Relaxed structures from a DFT study of N on O's site near the interface of amorphous SiO2 on amorphous InGaZnO4

They can include metastable forms and reference structures, such as a clean host or a free molecule. Learned potentials proposed many of the starting structures, and made any amorphous part.

A periodic cell (Ga40In40NO299Si70Zn40, charge +2, net moment 1 μB), relaxed in HSE06:
490
Lattice="11 11 0 -11 11 0 0 0 26.3236" pbc="T T T"
O -4.143 4.572 0.007
O -6.271 10.323 0.048
O 4.748 10.314 0.034
Si -1.707 10.093 0.097
Si 9.309 10.083 0.09
O -3.396 9.979 0.18
O 7.618 9.965 0.194
O -4.316 12.898 0.202
O -1.27 11.562 0.43
O 9.745 11.558 0.39
O 6.702 12.911 0.397
O -6.34 14.755 0.436
O 1.564 7.49 0.511
Zn -2.18 13.172 0.495
O 1.567 18.495 0.525
Zn 0.428 5.822 0.608
Zn 8.832 13.159 0.577
O 4.63 14.78 0.57
Zn 0.452 16.81 0.58
O 2.176 2.518 0.727
Ga -4.747 11.191 0.685
Ga 6.267 11.171 0.703
O 2.156 13.506 0.713
O 2.113 10.449 0.803
O -8.894 10.456 0.817
In -5.619 5.824 0.921
In 5.412 5.751 0.864
O -1.477 6.057 1.027
O -1.457 17.034 0.986
O 6.679 7.396 1.095
O -4.354 7.475 1.116
O -1.014 9.052 1.159
O -0.994 20.055 1.161
In -2.391 7.621 1.889
Ga 0.928 8.737 1.898
In -2.356 18.595 1.866
Ga 0.935 19.737 1.912
Zn 2.979 3.888 1.98
Zn 3 14.88 1.968
O -1.948 14.23 2.107
O -1.939 3.211 2.176
O 1.051 4.742 2.203
In -9.091 12.013 2.201
In 1.879 12.015 2.183
O 1.05 15.736 2.186
O -4.944 10.844 2.465
O 6.037 10.81 2.466
O 4.32 5.378 2.637
Zn -6.377 9.415 2.723
Zn 4.593 9.415 2.688
O 4.32 16.437 2.684
O -8.279 8.481 2.847
O 2.706 8.478 2.827
Ga -0.32 14.609 2.831
Ga -0.311 3.613 2.867
O -0.021 7.499 3.086
O -10.253 10.267 3.136
O 0.731 10.264 3.119
O -0.031 18.495 3.089
O -4.981 13.841 3.2
O 5.995 13.87 3.188
O 0.472 2.027 3.341
O 3.492 10.959 3.328
O 0.42 13.01 3.304
O -7.489 10.945 3.363
Zn -3.128 13.449 3.362
O -7.842 13.534 3.436
O 3.112 13.549 3.435
Zn 7.855 13.506 3.469
O 8.165 8.565 3.63
Zn 3.666 6.994 3.7
O -2.833 8.574 3.674
Zn -3.597 10.324 3.846
Zn 7.409 10.319 3.817
Ga -5.457 15.507 3.795
Ga 5.549 15.536 3.803
Zn 3.665 18.018 3.768
Zn 0.799 5.918 3.91
O -3.993 16.605 3.896
Zn 0.803 16.907 3.883
O -3.992 5.643 3.955
In -5.973 12.223 4.021
In 5.019 12.231 3.985
Ga 2.23 9.867 4.141
O 5.134 8.228 4.207
Ga -8.76 9.852 4.169
O 8.557 11.847 4.232
O -2.454 11.868 4.244
O -5.856 8.254 4.281
O -0.662 4.545 4.485
O -0.655 15.507 4.482
In -0.363 0.617 4.649
In -0.373 11.635 4.661
Zn 6.837 7.413 4.787
In -1.024 8.182 4.773
In -1.058 19.172 4.776
O 2.43 6.174 4.943
Zn -4.15 7.425 4.876
O 2.407 17.148 4.942
O 6.161 10.922 5.234
Ga -8.463 13.213 5.156
Ga 2.545 13.215 5.164
O -4.83 10.926 5.281
In -2.59 15.932 5.324
In -2.596 4.955 5.387
O -9.259 11.565 5.414
O 1.719 11.577 5.394
O -6.24 15.604 5.467
O 4.756 15.589 5.466
O 7.302 14.173 5.593
O -8.401 9.018 5.73
O 2.655 9.052 5.697
O -0.44 9.854 5.729
O -3.749 14.2 5.688
O -0.491 20.85 5.733
O -2.366 6.966 5.843
O -2.432 17.945 5.798
Zn 5.048 9.372 5.904
O -6.757 12.912 5.929
O 4.243 12.888 5.888
Zn -5.928 9.335 5.993
O 0.237 7.034 6.108
O 0.165 18.016 6.113
O 1.824 3.597 6.159
O -0.903 1.86 6.303
Zn -0.144 3.653 6.286
Ga 3.121 4.958 6.271
In 7.913 12.237 6.341
O -0.926 12.861 6.332
O 1.851 14.565 6.263
Zn -0.155 14.652 6.338
Ga 3.138 15.98 6.285
In -3.11 12.263 6.367
Ga 1.955 7.543 6.486
Ga 1.869 18.524 6.526
Ga 5.652 14.533 6.736
Ga -5.4 14.5 6.75
O 6.184 7.976 6.872
O -4.747 7.964 6.974
In 1.985 10.498 7.244
O -1.53 4.788 7.289
In -9.026 10.489 7.265
O -1.623 15.785 7.275
O 3.186 6.442 7.405
Ga -0.971 6.635 7.48
O 4.256 10.167 7.543
O -2.823 10.527 7.467
O 8.099 10.5 7.475
O 2.976 17.375 7.452
Ga -1.023 17.616 7.501
Zn -0.959 9.831 7.599
O -6.756 10.156 7.579
Ga 4.493 11.993 7.622
O 6.126 12.846 7.589
Zn -1.025 20.843 7.605
O -4.398 4.913 7.681
Ga -6.524 11.974 7.661
O -4.914 12.842 7.68
O 3.898 3.919 7.907
Ga 7.472 8.804 7.892
Ga -3.45 8.856 7.912
O 3.988 14.884 7.901
O -4.601 15.865 7.862
Zn 5.248 6.649 7.974
O 1.624 8.611 8.164
O -8.265 12.254 8.243
O 2.732 12.263 8.163
O -1.826 19.112 8.247
O 1.596 19.623 8.212
Zn -0.63 1.67 8.322
O -1.759 8.124 8.27
Zn -5.278 6.62 8.395
O -10.715 10.972 8.446
Zn -0.669 12.648 8.352
O 8.487 13.223 8.444
Ga 2.374 14.019 8.443
O 0.312 10.972 8.476
O -2.558 13.226 8.497
Ga 2.415 3.01 8.592
Ga -3.024 4.026 8.601
Ga -3.079 15.029 8.61
O 0.536 14.252 8.731
O 0.586 3.241 8.793
O 0.412 6.143 8.751
O 0.344 17.161 8.776
In 2.266 6.998 9.403
Ga 6.819 12.467 9.373
In 2.298 17.949 9.398
O -6.633 7.622 9.506
O 4.364 7.651 9.485
Ga -4.213 12.482 9.462
O -4.137 9.137 9.617
O 6.815 9.069 9.61
Ga -0.203 4.688 9.654
In -6.249 9.601 9.722
In 4.742 9.649 9.658
O 5.024 11.731 9.661
Ga -0.226 15.679 9.651
O -5.981 11.686 9.755
Zn 4.816 15.052 9.815
Zn -6.071 15.246 9.789
O -2.034 4.892 9.925
O 6.625 14.291 9.921
O -2.064 15.901 9.896
Zn 0.925 9.676 10.019
Zn 0.909 20.609 9.975
O -4.388 14.247 10.103
O 3.093 14.008 10.245
O -7.79 14.035 10.338
O -4.681 6.132 10.438
O 3.429 5.624 10.588
O 3.499 16.545 10.578
O 2.854 10.116 10.714
O -4.777 16.943 10.672
O -8.128 10.104 10.797
O 10.285 10.289 10.844
O 7.656 11.68 10.818
In 8.325 9.637 10.893
In -2.67 9.703 10.939
O -0.712 10.345 10.893
O -3.416 11.72 10.95
In -7.799 12.103 11.029
In 3.155 12.112 11
O 1.399 7.989 11.149
O 1.397 18.967 11.095
Ga -3.051 5.825 11.223
Ga 4.75 6.809 11.248
Ga -3.031 16.851 11.181
O 0.525 4.966 11.342
Ga -6.202 6.709 11.318
O 0.516 15.948 11.326
O -1.237 2.468 11.423
Zn 2.375 4.299 11.549
O -1.239 13.468 11.491
Zn 2.361 15.273 11.525
O -2.017 7.265 11.705
O -2.011 18.291 11.655
Ga -0.431 0.85 11.804
In 7.732 13.621 11.78
O 1.29 1.504 11.95
Ga -0.4 11.876 11.909
In -3.259 13.615 11.915
O 1.297 12.564 12.015
O -6.224 8.46 12.078
O 4.733 8.492 12.081
O 5.733 13.47 12.346
In 0.13 6.89 12.384
In 0.155 17.878 12.355
Zn -0.521 3.847 12.592
O -3.357 4.593 12.566
Zn -0.441 14.817 12.64
O -3.177 15.641 12.584
In -8.297 8.873 12.705
In 2.71 8.877 12.748
O 7.567 9.439 12.838
O -3.459 9.503 12.859
O -5.185 13.706 12.975
O 4.504 5.769 13.131
O 3.63 12.102 13.066
O -7.343 12.261 13.145
O 4.604 16.686 13.081
O 9.946 11.018 13.403
O 2.223 17.834 13.389
O 2.461 4.125 13.494
Ga 5.769 9.167 13.543
O -1.041 11.002 13.48
Si 5.137 12.514 13.539
O 2.484 15.155 13.459
Zn -2.468 18.872 13.535
O 2.159 6.824 13.551
Zn -2.479 7.899 13.55
Ga -5.228 9.14 13.559
O -0.756 5.482 13.683
O -0.592 8.359 13.739
O -9.611 10.104 13.749
O 5.944 11.105 13.683
Zn 7.923 11.181 13.734
In -4.884 15.617 13.707
O -0.72 16.485 13.676
O -0.583 19.355 13.702
O 1.407 10.089 13.752
Zn -3.057 11.165 13.835
Si -5.913 12.537 13.844
In 1.8 1.991 13.937
O -5.07 11.169 13.854
In 6 15.196 13.89
Si 3.157 16.6 13.902
Si 3.089 5.566 13.963
In 1.958 13.061 14.008
O 8.214 13.077 14.014
O -0.178 2.688 14.111
O -2.729 13.053 14.068
Si -0.147 20.85 14.137
Si -0.112 9.836 14.181
O -0.102 13.655 14.175
O -4.277 7.736 14.44
O 6.671 7.657 14.409
O -6.88 9.146 14.525
O 4.12 9.176 14.543
O 5.134 13.525 14.768
Si -1.545 2.523 14.975
Si -1.479 13.503 15.016
Si -1.21 5.417 15.228
Si -1.184 16.419 15.218
O -6.174 13.267 15.315
O -4.594 5.273 15.523
O -2.289 6.611 15.502
O 3.458 16.619 15.492
O -2.318 17.583 15.459
O -1.89 3.995 15.567
O 3.512 5.396 15.565
O -1.841 14.988 15.578
O -4.625 16.242 15.58
Si -3.938 6.691 15.656
Si -3.948 17.687 15.671
O -0.621 21 15.698
O -0.483 9.981 15.764
O -9.072 12.813 15.909
O 2.131 12.963 15.979
Si -6.934 9.526 16.106
Si 4.085 9.669 16.097
O 0.096 16.7 16.133
O -1.262 1.514 16.2
O 0.102 5.614 16.151
O -1.277 12.472 16.24
O 5.416 10.547 16.321
O -5.589 10.403 16.381
O -3 10.552 16.446
O -8.275 10.332 16.478
O 2.775 10.478 16.533
O 7.916 10.745 16.5
Si 9.522 10.98 16.649
Si -1.411 10.924 16.674
Si -6.022 13.127 16.917
Si -8.617 11.814 17.047
O 4.376 14.675 17.04
Si 3.62 16.075 17.015
Si 3.585 5.181 17.143
O -4.317 7.361 17.073
O 6.685 7.353 17.087
O -6.794 8.291 17.105
O 4.243 8.407 17.093
Si 2.494 11.967 17.157
O -4.549 12.576 17.238
Si -4.36 10.948 17.253
Si 6.536 11.182 17.27
O 6.324 12.775 17.399
O -6.379 14.728 17.588
O 2.126 15.967 17.642
Si 0.617 16.53 17.637
O 2.121 4.908 17.714
Si 0.579 5.495 17.67
O -7.187 12.341 17.659
Si -5.706 7.399 17.904
Si 5.308 7.534 17.914
Si 4.968 13.503 17.947
O 4.491 6.128 18.04
O 3.809 12.377 18.028
O 4.529 16.996 17.999
O -1.053 10.732 18.223
O 9.97 10.726 18.169
O 1.287 11.892 18.226
O 0.614 6.992 18.277
O -9.646 11.8 18.276
O 0.571 18.012 18.289
O -0.405 4.546 18.517
O -0.38 15.554 18.457
O -4.405 10.435 18.767
O 6.491 10.559 18.762
N -5.836 14.413 18.849
Si -0.047 0.659 19.056
Si -0.065 11.72 19.057
O -0.853 2.047 19.224
O -0.906 13.086 19.239
O -5.245 8.013 19.337
O 5.767 8.117 19.344
O 5.357 14.095 19.408
O 2.6 19.11 19.597
Si 1.137 7.41 19.739
O 2.61 8.077 19.653
Si -0.622 14.588 19.724
Si 1.159 18.386 19.731
Si -0.66 3.541 19.761
Si -5.093 9.528 19.919
Si 5.87 9.648 19.928
O -6.622 9.934 20.284
O 4.329 9.982 20.311
O 3.072 4.107 20.418
O 0.158 8.465 20.459
O -10.746 11.028 20.495
O 0.264 11.095 20.497
O 3.149 15.033 20.453
Si -6.342 15.062 20.474
O 0.183 19.4 20.52
O 1.242 6.055 20.602
O 0.689 14.511 20.648
O -1.848 15.142 20.644
O 1.346 17.028 20.568
O 0.65 3.503 20.694
O -1.904 4.037 20.677
Si 4.727 14.85 20.672
O 5.216 5.536 20.756
Si -7.655 8.826 20.847
Si 3.32 8.867 20.886
O 5.308 16.351 20.887
Si 1.708 4.611 21.116
Si 1.789 15.578 21.094
O -4.265 9.699 21.277
Si 0.592 9.771 21.335
O 6.706 9.803 21.281
Si 0.628 20.722 21.354
O -5.808 14.027 21.58
O -6.951 7.654 21.727
O -8.79 9.61 21.689
O 2.163 9.629 21.703
O 4.051 7.744 21.81
O 4.981 13.987 22.011
Si -5.987 6.404 22.077
Si 4.998 6.469 22.072
Si -2.122 14.998 22.231
Si -2.187 3.963 22.271
O 6.472 6.949 22.446
O -4.55 6.994 22.469
O -3.376 14.027 22.475
O 7.543 14.029 22.56
O 1.875 4.732 22.699
O -0.187 9.822 22.721
O -4.93 11.862 22.701
O 1.911 15.72 22.69
O -2.122 8.064 22.833
Si -4.254 10.387 22.761
Si 6.775 10.382 22.809
Si -4.85 13.46 22.787
O -2.103 19.066 22.794
O -0.136 20.804 22.752
O -2.469 5.433 22.933
O 6.084 11.835 22.931
O -0.847 3.454 23.012
Si 6.109 13.435 23.016
O -0.787 14.475 22.962
O -2.441 16.436 22.95
O -2.678 10.635 23.081
O 8.363 10.626 23.075
O 4.34 5.519 23.234
Si -3.144 6.885 23.207
Si -3.121 17.896 23.197
O 4.356 16.562 23.32
Si -1.589 9.495 23.404
Si 9.444 9.48 23.4
Si 2.904 5.062 23.882
O 6.142 9.363 23.861
O -4.931 9.463 23.872
Si 2.91 16.066 23.894
O -5.291 13.938 24.287
O 5.76 13.919 24.523
Si -0.409 14.473 24.54
Si -0.451 3.48 24.587
O 2.396 6.357 24.711
O 2.363 17.356 24.724
O 2.945 3.692 24.752
O -3.398 6.919 24.818
O 0.737 13.37 24.806
O 2.961 14.706 24.786
O -3.36 17.939 24.804
O 0.708 2.389 24.852
O -1.336 9.44 24.986
O -1.336 20.402 24.987
O -8.187 9.099 25.075
O 2.836 9.089 25.073
O -8.047 11.931 25.113
O 2.978 11.927 25.108
O -0.124 4.969 25.184
O -0.091 15.953 25.16
O -1.886 3.216 25.329
O -1.855 14.203 25.256
Si 2.226 2.379 25.43
Si 2.242 13.374 25.419
In 6.219 8.435 25.641
In -4.807 8.461 25.617
In -2.276 16.284 25.619
In -2.313 5.29 25.68
Si 2.767 7.583 25.707
Si 2.752 18.589 25.702
Si -7.864 10.489 25.889
Si 3.151 10.485 25.883
Si -5.079 14.224 25.884
Si 5.932 14.235 26.096
O -4.144 15.553 26.123
O -6.689 7.299 26.165
O 4.32 7.28 26.181

A periodic cell (Ga40In40NO299Si70Zn40, charge +1), relaxed in HSE06:
490
Lattice="11 11 0 -11 11 0 0 0 26.3236" pbc="T T T"
O -4.129 4.554 0.021
O 4.732 10.285 0.049
Si 9.297 10.044 0.066
Si -1.704 10.097 0.118
O -6.264 10.311 0.053
O -4.311 12.88 0.132
O 7.604 9.93 0.174
O -3.391 9.966 0.2
O 9.73 11.526 0.335
O 6.7 12.887 0.386
O -6.322 14.724 0.365
O 1.581 7.454 0.471
O -1.283 11.566 0.476
Zn -2.194 13.181 0.491
O 1.565 18.486 0.528
Zn 0.439 5.804 0.6
Zn 8.837 13.131 0.556
O 4.639 14.768 0.572
Zn 0.44 16.799 0.572
O 2.201 2.522 0.714
Ga 6.264 11.143 0.691
Ga -4.742 11.192 0.676
O 2.165 13.486 0.717
In 5.413 5.702 0.81
O 2.084 10.417 0.788
O -8.886 10.457 0.811
In -5.609 5.809 0.928
O -1.474 17.033 0.938
O -1.466 6.039 1.027
O 6.67 7.356 1.064
O -4.344 7.459 1.122
O -0.998 9.044 1.16
O -1.007 20.039 1.16
In -2.378 18.576 1.848
In -2.375 7.609 1.882
Ga 0.949 8.728 1.868
Ga 0.93 19.718 1.917
Zn 2.963 3.884 1.989
Zn 2.997 14.868 1.971
O -1.959 14.228 2.115
O -1.945 3.187 2.155
O 1.048 4.728 2.202
In -9.081 12.01 2.192
In 1.865 11.996 2.178
O 1.04 15.724 2.182
O 6.045 10.799 2.459
O -4.935 10.851 2.461
O 4.325 5.35 2.605
Zn -6.365 9.409 2.726
Zn 4.604 9.404 2.672
O 4.317 16.425 2.685
O -8.274 8.47 2.848
O 2.717 8.465 2.802
Ga -0.327 14.598 2.835
Ga -0.321 3.6 2.853
O -0.004 7.49 3.07
O -10.249 10.25 3.128
O 0.738 10.251 3.116
O -0.033 18.473 3.083
O -4.979 13.832 3.195
O 5.991 13.857 3.189
O 0.454 2.004 3.307
O 3.491 10.951 3.304
O 0.414 12.997 3.303
O -7.481 10.934 3.358
Zn -3.126 13.438 3.375
O -7.847 13.519 3.431
O 3.106 13.543 3.441
Zn 7.851 13.485 3.451
O 8.163 8.552 3.617
Zn 3.676 6.976 3.675
O -2.823 8.574 3.661
Zn -3.591 10.322 3.848
Zn 7.405 10.306 3.824
Ga -5.459 15.498 3.789
Ga 5.546 15.524 3.804
Zn 3.67 18.011 3.772
O -3.997 5.635 3.947
Zn 0.799 5.905 3.913
O -3.994 16.592 3.902
Zn 0.804 16.891 3.888
In -5.969 12.214 4.018
In 5.012 12.219 3.984
Ga 2.239 9.85 4.125
O 5.137 8.212 4.192
Ga -8.755 9.845 4.165
O 8.553 11.839 4.237
O -5.849 8.248 4.287
O -2.449 11.861 4.259
O -0.673 4.53 4.469
O -0.655 15.493 4.49
In -0.361 0.61 4.642
In -0.369 11.629 4.674
Zn 6.836 7.405 4.785
In -1.013 8.178 4.754
In -1.06 19.161 4.766
O 2.443 6.171 4.928
Zn -4.141 7.424 4.869
O 2.409 17.141 4.944
O 6.145 10.904 5.227
Ga -8.451 13.208 5.163
Ga 2.544 13.213 5.172
O -4.829 10.918 5.282
In -2.594 15.922 5.333
In -2.599 4.949 5.377
O -9.256 11.56 5.4
O 1.724 11.572 5.396
O -6.244 15.594 5.464
O 4.753 15.583 5.465
O 7.298 14.171 5.593
O -8.391 9.017 5.73
O 2.689 9.046 5.678
O -0.414 9.837 5.725
O -3.754 14.185 5.694
O -0.478 20.838 5.719
O -2.362 6.961 5.819
O -2.434 17.939 5.791
Zn 5.03 9.358 5.904
O -6.74 12.915 5.926
O 4.24 12.88 5.889
Zn -5.92 9.334 6.012
O 1.814 3.61 6.11
O 0.244 7.013 6.08
O 0.166 18.015 6.112
O -0.895 1.852 6.303
Zn -0.143 3.647 6.277
Ga 3.117 4.949 6.275
In 7.921 12.246 6.348
O -0.925 12.851 6.349
O 1.849 14.562 6.277
Ga 3.142 15.982 6.294
In -3.111 12.26 6.387
Zn -0.161 14.646 6.36
Ga 1.964 7.538 6.462
Ga 1.869 18.528 6.531
Ga 5.655 14.539 6.742
Ga -5.409 14.488 6.751
O 6.183 7.977 6.877
O -4.738 7.971 6.993
In 1.993 10.49 7.243
O -1.529 4.784 7.277
In -9.028 10.489 7.261
O -1.628 15.784 7.279
O 3.195 6.441 7.395
O 8.116 10.494 7.446
Ga -0.963 6.628 7.463
O -2.797 10.515 7.452
O 2.98 17.382 7.457
Ga -1.023 17.613 7.501
Zn -0.942 9.805 7.593
O -6.751 10.161 7.601
O 4.253 10.169 7.554
Ga 4.488 11.994 7.626
O 6.124 12.847 7.591
Zn -1.013 20.831 7.592
O -4.398 4.925 7.675
Ga -6.534 11.978 7.674
O -4.922 12.836 7.705
O 3.875 3.906 7.921
Ga 7.473 8.812 7.891
Ga -3.447 8.866 7.939
O 3.986 14.887 7.898
O -4.615 15.852 7.867
Zn 5.243 6.658 7.985
O 1.61 8.598 8.112
O -8.282 12.265 8.187
O 2.725 12.266 8.163
O -1.826 19.112 8.239
O 1.592 19.629 8.211
Zn -0.629 1.669 8.332
O -1.758 8.108 8.259
Zn -5.282 6.642 8.409
O -10.719 10.968 8.447
Zn -0.682 12.634 8.373
O 8.487 13.236 8.442
Ga 2.363 14.025 8.432
O 0.314 10.959 8.483
O -2.571 13.226 8.516
Ga -3.023 4.041 8.596
Ga -3.097 15.028 8.639
Ga 2.422 2.985 8.662
O 0.416 6.132 8.73
O 0.52 14.249 8.736
O 0.591 3.234 8.818
O 0.346 17.155 8.772
In 2.255 7.017 9.389
Ga 6.801 12.497 9.382
In 2.291 17.965 9.404
O -6.645 7.655 9.52
O 4.347 7.673 9.482
Ga -4.241 12.508 9.503
O 6.833 9.111 9.608
O -4.137 9.181 9.635
Ga -0.2 4.693 9.659
In 4.752 9.663 9.682
O 5.013 11.748 9.667
Ga -0.237 15.682 9.658
In -6.262 9.632 9.77
O -6.01 11.716 9.805
Zn 4.807 15.072 9.816
Zn -6.075 15.269 9.785
O -2.034 4.906 9.924
O 6.622 14.318 9.917
O -2.073 15.915 9.901
Zn 0.888 9.712 10.042
Zn 0.929 20.654 10.003
O -4.404 14.27 10.137
O 3.079 14.027 10.235
O -4.686 6.163 10.431
O -7.78 14.017 10.391
O 3.427 5.63 10.568
O 3.502 16.561 10.574
O -4.777 16.99 10.627
O 2.839 10.136 10.715
O 7.658 11.72 10.813
In 8.347 9.697 10.889
O -8.133 10.16 10.867
O 10.314 10.346 10.88
O -0.745 10.401 10.905
In -2.7 9.754 10.994
O -3.453 11.753 10.99
In 3.128 12.134 10.991
O 1.359 8.025 11.1
O 1.395 18.988 11.095
Ga -3.056 5.849 11.217
Ga 4.744 6.818 11.25
In -7.731 12.135 11.235
Ga -3.048 16.857 11.193
O 0.529 4.995 11.338
Ga -6.206 6.74 11.323
O 0.506 15.961 11.33
O -1.205 2.483 11.455
O -1.282 13.498 11.53
Zn 2.351 15.293 11.517
Zn 2.379 4.322 11.562
O -2.038 7.295 11.71
O -2.006 18.289 11.653
In 7.755 13.646 11.786
Ga -0.373 0.884 11.878
Ga -0.43 11.914 11.946
O 1.277 12.593 12.018
In -3.303 13.618 12.003
O 1.335 1.563 12.077
O -6.224 8.499 12.082
O 4.741 8.527 12.051
O 5.741 13.493 12.331
In 0.11 6.928 12.368
In 0.14 17.898 12.351
Zn -0.476 3.862 12.612
O -3.371 4.618 12.557
O -3.236 15.669 12.605
In -8.3 8.879 12.741
In 2.71 8.92 12.716
Zn -0.454 14.838 12.658
O 7.578 9.468 12.818
O -3.462 9.536 12.914
O 3.627 12.121 13.047
O 4.491 5.822 13.114
O -5.192 13.725 13.111
O 4.59 16.706 13.072
O 9.949 11.039 13.44
O -7.316 12.33 13.358
O 2.482 15.164 13.447
O 2.208 17.839 13.386
O 2.439 4.203 13.509
O 2.139 6.896 13.471
Ga 5.776 9.19 13.523
O -1.05 11.021 13.509
Si 5.138 12.531 13.515
Zn -2.475 18.889 13.519
Zn -2.505 7.91 13.57
Ga -5.249 9.197 13.591
O 5.951 11.126 13.647
O -0.773 5.504 13.666
O -0.603 8.382 13.738
O 1.402 10.117 13.725
Zn 7.93 11.201 13.742
O -0.733 16.502 13.684
O -0.597 19.368 13.709
O -9.619 10.095 13.767
In -4.925 15.648 13.775
O -5.06 11.196 13.938
In 5.985 15.21 13.873
Si 3.145 16.609 13.895
Si 3.065 5.656 13.953
Zn -3.06 11.154 13.991
In 1.957 13.079 14.01
O 8.221 13.1 14.015
In 1.834 2.101 14.08
Si -5.873 12.589 14.088
O -2.717 13.058 14.114
O -0.171 2.726 14.16
Si -0.107 9.853 14.184
O -0.098 13.675 14.192
Si -0.15 20.856 14.163
O -4.359 7.736 14.412
O 6.685 7.693 14.395
O -6.903 9.161 14.542
O 4.131 9.2 14.524
O 5.127 13.534 14.75
Si -1.553 2.553 14.995
Si -1.466 13.519 15.051
Si -1.267 5.46 15.2
Si -1.192 16.44 15.229
O -2.367 6.647 15.421
O -4.639 5.276 15.518
O 3.429 5.572 15.543
O 3.44 16.619 15.484
O -2.318 17.608 15.471
O -1.919 4.031 15.564
Si -4.013 6.709 15.629
O -6.002 13.286 15.562
O -1.837 15.006 15.599
O -4.646 16.312 15.617
Si -3.946 17.741 15.681
O -0.622 21.008 15.719
O -0.437 9.998 15.775
O -9.001 12.914 16.045
O 2.14 13.017 15.984
Si -6.931 9.546 16.13
Si 4.103 9.718 16.073
O 0.093 16.714 16.14
O -1.272 1.536 16.212
O -0.008 5.753 16.152
O 5.43 10.611 16.271
O -1.243 12.482 16.268
O -5.525 10.313 16.396
O -2.961 10.543 16.418
O -8.246 10.398 16.478
O 2.785 10.531 16.478
O 7.928 10.755 16.527
Si -1.38 10.927 16.686
Si 9.534 10.999 16.672
O 4.387 14.675 17.022
Si 3.609 16.062 17.001
Si 3.496 5.277 17.125
O -4.369 7.37 17.054
O 6.695 7.447 17.075
O -6.852 8.291 17.126
O 4.263 8.502 17.111
Si -8.511 11.869 17.138
Si 2.505 11.999 17.144
Si -4.327 10.901 17.28
Si 6.537 11.202 17.265
Si -5.916 13.266 17.277
O -4.469 12.496 17.407
O 6.343 12.799 17.403
O -6.863 14.786 17.498
O 2.119 15.932 17.631
Si 0.618 16.513 17.639
O 2.006 5.2 17.701
Si 0.451 5.64 17.676
O -7.079 12.258 17.786
Si -5.75 7.395 17.904
Si 5.309 7.572 17.901
Si 4.981 13.516 17.943
O 4.475 6.197 17.991
O 3.822 12.39 18.025
O 4.501 16.985 17.992
O -1.026 10.718 18.234
O 10.006 10.748 18.182
O 1.301 11.903 18.214
O 0.369 7.11 18.346
O -9.591 11.799 18.336
O 0.591 17.988 18.304
O -0.471 4.592 18.486
O -0.372 15.525 18.453
N -5.787 14.497 18.567
O -4.318 10.289 18.766
O 6.446 10.574 18.75
Si -0.012 0.683 19.071
Si -0.029 11.694 19.072
O -0.835 2.068 19.204
O 5.774 8.123 19.346
O -0.876 13.053 19.284
O -5.277 7.946 19.357
O 5.363 14.117 19.402
O 2.511 8.169 19.592
O 2.625 19.086 19.618
Si -0.644 3.569 19.727
Si -0.605 14.569 19.729
Si 1.174 18.381 19.742
Si 1.072 7.438 19.754
Si -5.064 9.461 19.927
Si 5.855 9.65 19.924
Si -6.25 14.929 20.233
O 3.148 4.059 20.28
O -6.584 9.911 20.294
O 4.316 9.962 20.33
O 1.33 6.045 20.514
O -10.761 11.05 20.526
O 0.347 11.045 20.49
O 3.163 15.05 20.464
O 0.199 19.417 20.501
O 0.692 3.525 20.615
O 0.126 8.417 20.614
O -1.83 15.134 20.642
O 1.342 17.034 20.603
O -1.875 4.046 20.678
O 5.282 5.408 20.664
O 0.709 14.511 20.653
Si 4.741 14.861 20.674
Si -7.635 8.822 20.859
Si 3.304 8.823 20.856
O 5.324 16.358 20.901
Si 1.811 4.591 20.995
Si 1.799 15.582 21.107
O -4.243 9.621 21.293
O 6.711 9.829 21.264
Si 0.624 9.752 21.398
O -5.734 13.928 21.412
Si 0.637 20.731 21.352
O 4.037 7.618 21.668
O -8.777 9.62 21.68
O -6.937 7.657 21.763
O 2.192 9.561 21.766
Si 5.024 6.365 21.941
O 5.004 13.985 22.005
Si -5.969 6.405 22.096
Si -2.118 14.966 22.221
Si -2.153 3.967 22.267
O 6.477 6.921 22.337
O -3.352 13.97 22.448
O -4.525 6.98 22.491
O 1.958 4.698 22.588
O 7.566 14.044 22.561
O -4.938 11.814 22.659
Si -4.85 13.417 22.688
O 1.925 15.707 22.705
O -0.171 9.894 22.772
Si -4.251 10.351 22.755
Si 6.779 10.377 22.799
O -2.104 19.028 22.759
O -0.128 20.765 22.755
O -2.429 5.436 22.944
O -2.089 8.07 22.859
O 6.116 11.843 22.941
O -0.816 3.444 23.005
Si 6.135 13.443 23.012
O -0.777 14.459 22.956
O -2.457 16.397 22.955
O -2.682 10.629 23.088
O 8.37 10.589 23.079
Si -3.148 17.869 23.139
O 4.396 5.474 23.172
Si -3.111 6.886 23.22
O 4.372 16.554 23.334
Si -1.575 9.513 23.422
Si -1.555 20.433 23.386
Si 2.947 5.038 23.799
O 6.119 9.357 23.836
O -4.925 9.443 23.885
Si 2.927 16.053 23.905
O -5.301 13.908 24.193
O 5.776 13.928 24.518
Si -0.396 14.462 24.533
Si -0.432 3.466 24.581
O 2.424 6.34 24.625
O 2.945 3.686 24.706
O 2.378 17.339 24.74
O -3.405 17.927 24.745
O -3.372 6.911 24.831
O 0.749 13.359 24.806
O 2.976 14.688 24.793
O 0.721 2.372 24.857
O -1.331 9.46 25.005
O -1.35 20.332 24.977
O -8.178 9.088 25.081
O 2.839 9.068 25.054
O -8.028 11.925 25.107
O 2.98 11.905 25.115
O -0.079 15.947 25.141
O -0.109 4.953 25.182
O -1.872 3.202 25.319
O -1.837 14.193 25.252
Si 2.249 2.38 25.415
Si 2.252 13.357 25.421
In -4.793 8.448 25.628
In 6.204 8.402 25.604
In -2.278 16.288 25.555
In -2.3 5.269 25.678
Si 2.774 7.546 25.654
Si 2.759 18.579 25.713
Si -5.074 14.199 25.788
Si -7.853 10.484 25.887
Si 3.141 10.455 25.879
O -4.138 15.529 26.034
O 4.324 7.243 26.137
Si 5.94 14.223 26.096
O -6.683 7.291 26.183
